Simulation summary

Ca3(BO3)As (space group P63/mmc) / DFT (r2SCAN) / density 3.13 g/cm³ / energy above competing phases -28 meV/atom / cohesive energy 5.60 eV/atom
Fe₁₂BO₃₆C₁₁ (space group P1) / r2SCAN+U / density 3.94 g/cm³ / energy above competing phases 6 meV/atom
Bi2S (space group P-3m1) / r2SCAN+rVV10 / density 8.27 g/cm³ / cohesive energy 2.92 eV/atom / states at Fermi level 0.097 per eV per atom
W₃NbLiS₈ (space group P6₃/mmc) / DFT (r2SCAN) / density 6.30 g/cm³ / energy above competing phases 4 meV/atom / cohesive energy 5.36 eV/atom
Ir₂Rh (space group P6₃/mmc) / DFT (r2SCAN) / density 19.19 g/cm³ / energy above competing phases 24 meV/atom / cohesive energy 6.57 eV/atom / states at Fermi level 0.93 per eV per atom
Ta₂HfP (space group Cmcm) / DFT (r2SCAN) / density 13.83 g/cm³ / energy above competing phases 5 meV/atom / cohesive energy 7.20 eV/atom / states at Fermi level 0.39 per eV per atom
ZnRu₃ (space group P3̄m1) / DFT (r2SCAN) / density 11.26 g/cm³ / cohesive energy 5.10 eV/atom / states at Fermi level 0.761 per eV per atom
GaNiCo₂ (space group F4̄3m) / DFT (r2SCAN) / density 8.88 g/cm³ / states at Fermi level 0.533 per eV per atom